| compound | space group | system | theory | remark | result |
|---|---|---|---|---|---|
| MgScZrIr | F-43m | Ti substituting for Sc, 12.5% Ti | N12 | - | calculated E_gap (HOMO-LUMO) 0.000 eV |
| MnHfAs2O8 | I-4m2 | neutral Mn-on-As antisite (site 2 of 2), 36-atom cell | HSE06 | not the ground state | calculated E_gap (HOMO-LUMO) 1.494 eV; total magnetic moment per cell 17 μ_B; highest spin moment of any atom 4.479 μ_B |